First-principles data

[DFT-r2SCAN] Ba2In7Ge in P-4m2: interband ε2 (3 eV) = 14, interband ε2 (5 eV) = 4.2
[DFT-r2SCAN] Al2Au8Mg in C2/m: interband ε2 (3 eV) = 8.2, interband ε2 (5 eV) = 4.4
[DFT-r2SCAN] Ir2Nb3Ti3 in R32: interband ε2 (0.5 eV) = 114, interband ε2 (0.75 eV) = 62, interband ε2 (1 eV) = 52, interband ε2 (1.25 eV) = 48, interband ε2 (1.5 eV) = 45, interband ε2 (2 eV) = 33
[DFT-r2SCAN] YVGe in P4/nmm: interband ε2 (0.5 eV) = 16, interband ε2 (0.75 eV) = 18, interband ε2 (1 eV) = 21, interband ε2 (1.25 eV) = 23, interband ε2 (1.5 eV) = 21, interband ε2 (2 eV) = 21
[DFT-r2SCAN] Au2BaZn in Pnma: interband ε2 (3 eV) = 8.3, interband ε2 (5 eV) = 5.5
[DFT-r2SCAN] CoNiScZn in F-43m: interband ε2 (3 eV) = 9.9, interband ε2 (5 eV) = 9.1
[DFT-r2SCAN] FeInY2 in P4/mmm: interband ε2 (3 eV) = 19, interband ε2 (5 eV) = 6.6
[DFT-r2SCAN] Rh2AuBe3 in P4/mmm: interband ε2 (3 eV) = 12, interband ε2 (5 eV) = 6.5